r2SCAN + transition-state theory with a kT/h prefactor gives an O vacancy in the near-interface region of amorphous Al₂O₃ on (001)-oriented bixbyite In₂O₃ (2.4 Å into the bixbyite In2O3 from interface 1, total charge +2, reaction: H in the O vacancy + H on a nearby anion → the vacancy + H2) (remark: one path at one site in one model; the reactants have a lower arrangement; not checked against measurements) a common logarithm of the forward rate coefficient in s⁻¹, with zero-point correction, at 125 °C of 6.6 and a common logarithm of the forward rate coefficient in s⁻¹, with zero-point correction, at 400 °C of 9.4.

r2SCAN + a Boltzmann size-effect model predicts that CrB-type YSi ((111) surface orientation, in-plane transport direction orthogonal to [1-10], no grain boundaries, purely diffuse surface scattering) (remark: not checked against measurements; its bulk resistivity comes from a calculation that missed its lab check) has a 295 K resistivity of a square nanowire, 5 nm × 5 nm cross-section of 111 micro-ohm cm, a 295 K resistivity of a square nanowire, 10 nm × 10 nm cross-section of 75.9 micro-ohm cm and a 295 K resistivity of a square nanowire, 20 nm × 20 nm cross-section of 57.9 micro-ohm cm.

r2SCAN + one-dimensional multiphonon theory with HSE06 coupling predicts that chlorine at the carbon position in 4H-SiC (C(h) site, total magnetization 0 μ_B (q = +3) and 1 μ_B (q = +2), metastable structure at q = +3) (remark: the repulsion is overstated; such values missed their lab check badly, and real capture can be far faster) has a direct MPE hole capture cross section at 300 K (initial charge +2) of 5.5e-23 cm².

B2GP-PLYP-D3(BJ)//ωB97X-D3(BJ) gives the gas-phase dipolar dissociation e⁻ + ZnF → Zn⁺ + F⁻ + e⁻ (remark: not checked against measurements) an E_th (thermochemical, 0 K) of 8.86 eV.

harmonic transition-state theory on rev-vdW-DF2 gives CH₃C(CH)NC(CH₃)NC(CH₂)CH₂* + O* -> CH₃C(C)NC(CH₃)NC(CH₂)CH₂* + OH* on Cu (111) (remark: this method missed its lab check on barriers) a log10(k_f/s⁻¹) at 200 °C, per site at unit coverages of 1.0, a log10(k_f/s⁻¹) at 300 °C, per site at unit coverages of 3.1, a log10(k_f/s⁻¹) at 400 °C, per site at unit coverages of 4.6 and a log10(k_rev/s⁻¹) at 300 °C, per site at unit coverages of 6.4.

DFT-HSE06 gives an In vacancy with added 2 H near the interface of amorphous Al2O3 on amorphous In3GaZn2O8 (2.3 Å into the amorphous In3GaZn2O8 from interface 1) (remark: one site in one model; one charge is only metastable; the glass itself may hold the carrier; this method missed its lab check) a (+1/0) charge transition level above the VBM of amorphous In₃GaZn₂O₈ of 2.44 eV.

optB88-vdW//rev-vdW-DF2 predicts that cyclo[CH(SiH3)CHCHCHCH] adsorbed on Si/Ti-terminated C54-TiSi2(131) (axes a < b < c) (remark: the same calculation in rev-vdW-DF2 missed its lab check) has an adsorption energy, with more negative values meaning stronger binding of -2.19 eV and a formation energy w.r.t. SiH₄(g) + CH₄(g) + H₂(g) of 3.78 eV.

RPBE//rev-vdW-DF2 gives Ta(CH₃O)₂ on Si-terminated TaSi₂(10-12) (remark: the same calculation in rev-vdW-DF2 missed its lab check) an E_f (vs. Ta(s), CH₄(g), H₂O(g), H₂(g)) of 0.60 eV.

LAK on r2SCAN geometries gives a Ga atom (bonded to 5 O; 3.86 Å from the defect) at an O vacancy (charge +2; the missing O was bonded to 4 In; nearest metals In at 2.1 Å, In at 2.2 Å, In at 2.5 Å, In at 2.7 Å and Ga at 3.7 Å) in a-In-Ga-O (cation ratio In:Ga = 1:1) (remark: such values missed their lab check; a learned potential made the glass) a C_Q(⁷¹Ga) of -13.1 MHz.

transition-state theory on ωB97M-V//r2SCAN+rVV10 gives isopropoxodimethylaluminium adsorbed on a full inhibitor layer of acetic acid (bound by AcOH + OH* → C2H3O2* + H2O; 3.4 per nm²) on amorphous SiO₂ with 4.1×10¹⁴ OH/cm² (lateral cell area 1.45 nm², under 10 Pa of gas) (remark: not checked against measurements; one patch of a glass that a learned potential made; the slab has a lower form; with estimated vibrations) a log10 θ_eq of the intact molecule at 250 °C, neglecting reactions of -3.0.

transition-state theory on r2SCAN+rVV10 predicts that the reaction [C6H6N]* + Hf(MeCp)2Me(OMe) → Me* + [C6H6N]Hf(MeCp)2(OMe) (Hf(MeCp)2Me(OMe) = methoxo(methyl)bis(methylcyclopentadienyl)hafnium) at a full inhibitor layer of aniline (bound by aniline + OH* → C6H6N* + H2O; 4.2 per nm²) on amorphous HfO₂ with 6.7×10¹⁴ OH/cm² (lateral cell area 1.19 nm², under 10 Pa of gas) (remark: not checked against measurements; a higher saddle may lie on the way; from a constrained structure, not a true saddle; one patch of a glass that a learned potential made; with estimated vibrations) has a log10 of the net turnover frequency in s⁻¹ at 150 °C, neglecting competing reactions of -26.6, a log10 of the net turnover frequency in s⁻¹ at 250 °C, neglecting competing reactions of -22.3 and a log10 of the net turnover frequency in s⁻¹ at 350 °C, neglecting competing reactions of -19.4.

PBE0-D3(BJ)//ωB97X-D3(BJ) gives the gas-phase dissociative ionization e⁻ + Si(O)MeF → SiMeF⁺ + O + 2 e⁻ (remark: not checked against measurements) an E_th (thermochemical, 0 K) of 14.74 eV.

HSE06 (relaxed in HSE06) predicts that an O₂ molecule at an interstitial site in amorphous InGaZnO with an In:Ga:Zn ratio of 1:1:4 (remark: a learned potential made the glass; not checked against measurements, and a related check on crystals missed) has a standard deviation of the (0/-2) charge transition level across sites adjacent to voids of 0.12 eV, a standard deviation of the (0/-1) charge transition level across sites adjacent to voids of 0.15 eV and a standard deviation of the (-1/-2) charge transition level across sites adjacent to voids of 0.23 eV.

r2SCAN+rVV10 gives an antipolar Pbca ZrO₂ (210) slab in vacuum (7 cation layers) (indices in the a, b, c = 10.1, 5.3, 5.1 Å setting, adsorbate-free) (remark: not checked against measurements) an average net cation charge from Bader analysis in cation layer 1, counted from the termination with the higher vacuum level of 2.59 e, an average net cation charge from Bader analysis in cation layer 2, counted from the termination with the higher vacuum level of 2.66 e, an average net cation charge from Bader analysis in cation layer 3, counted from the termination with the higher vacuum level of 2.68 e, an average net cation charge from Bader analysis in cation layer 4, counted from the termination with the higher vacuum level of 2.68 e, an average net cation charge from Bader analysis in cation layer 5, counted from the termination with the higher vacuum level of 2.68 e and an average net cation charge from Bader analysis in cation layer 6, counted from the termination with the higher vacuum level of 2.66 e.

r2SCAN+rVV10 gives the reaction SnCl4 → SnCl3* + Cl* on Ge(100)-(2×1):H with one H per dimer atom (1.28 nm² supercell) (remark: this method missed its lab check on barriers; a lower path may exist) an activation barrier from the adsorbed state of 1.47 eV and a transition-state energy relative to the separated reactants of 1.02 eV.

r2SCAN+rVV10 gives Sc/Ta co-substituted Pca2₁ HfO₂ (Sc on 3.12% of cation sites, Ta on 3.12% of cation sites) (cell and ions relaxed to zero stress, single Hf₃₀ScTaO₆₄ SQS cell) (remark: not checked against measurements) a Hill average of the bulk modulus, K_H of 227 GPa and a shear modulus (Voigt–Reuss–Hill average) of 121 GPa.

RPBE//rev-vdW-DF2 predicts that SiF on Si-terminated Mo₅Si₃(110) (remark: the same calculation in rev-vdW-DF2 missed its lab check) has a formation energy w.r.t. HF(g) + SiH₄(g) + H₂(g) of -1.20 eV.

RPBE + dilute-defect thermodynamics with r2SCAN vibrations predicts that antisite osmium on the aluminum sublattice in Os₂Al₃ [I4/mmm, tetragonal] (crystallographic site with 2 equivalent positions per conventional cell, site point group 4/mmm (D_4h)) (remark: not checked against measurements; uses lower magnetic states in which it wasn't relaxed) has a log₁₀ of the thermal-equilibrium defect concentration per lattice site at 400 °C at exact stoichiometry of -10.5, a log10 of the equilibrium defect concentration per lattice site at 400 °C with 0.2 at.% excess Al of -18.3 and a log10 of the equilibrium defect concentration per lattice site at 400 °C with 0.2 at.% excess Os of -2.7.

rev-vdW-DF2 predicts that BH₃ on clean NiAl(110) (adsorbed without dissociation, 1.08/nm²) has a shortest B(adsorbate)-Ni(surface) bond length of 2.15 Å.

rev-vdW-DF2 with spin-orbit coupling predicts that a parallel heterobilayer of SnSe₂ on GaSe with AbbA BcA stacking (stacking sequence read from the bottom up, capital letters denote anions, lattice-matched by strain) (remark: not checked against measurements) has a VBM relative to the vacuum level above (at 0.21 of the way from Γ to K) of -5.894 eV, a layer-projected weight of the valence band maximum (VBM) on layer 1 from the bottom of 77 %, a layer-projected weight of the valence band maximum (VBM) on layer 2 from the bottom of 23 %, a M-point conduction-band minimum (CBM) measured from the upper-surface vacuum level of -5.404 eV, a layer-resolved CBM weight (layer 1, numbered bottom to top) of 4 % and a layer-resolved CBM weight (layer 2, numbered bottom to top) of 96 %.

PBEsol on r2SCAN geometries gives the γ-line for a rigid shift of 1/2[110] on the (001) plane of Au [Fm-3m, cubic] (remark: not checked against measurements) a γ_usf with in-plane atomic positions held fixed and relaxation along the plane normal of 358 mJ/m².

B2GP-PLYP-D3(BJ)//ωB97X-D3(BJ) predicts that the gas-phase dissociative ionization e⁻ + RuCp(allyl) → RuCp⁺ + allyl + 2 e⁻ (remark: not checked against measurements) has an E_th (thermochemical, 0 K) of 9.70 eV.

r2SCAN ΔSCF on r2SCAN+rVV10 geometries gives a C atom (in C4H10AlO; bonded to H, O and 2 C) of reacted AlMe2(OiPr) (split into C4H10AlO (on Si) and CH3 (on Si)) on bare Si(100) in the p(2×2) buckled-dimer reconstruction (adsorbate coverage of 0.85 per nm²) (remark: its lab check passed, but had no case like this; other products may be lower; less sure, as electrons probably drifted into a level that the hole pulls down) an E_B(C 1s) (adsorbate-free surface E_vac = 0, calibrated to one experimental line) of 292.24 eV.

DFT (LDA) predicts that polar o-Hf₀.₅Zr₀.₅O₂ with 9.38% of the cations replaced by Ge (zero external stress, one Zr₁₅Hf₁₄Ge₃O₆₄ SQS supercell, one domain, index 1 for the long axis and 3 for the polar axis, pointing along P relative to fluorite) (remark: not checked against measurements) has a substrate-clamped piezoelectric response d33,f along c of -4.56 pm/V.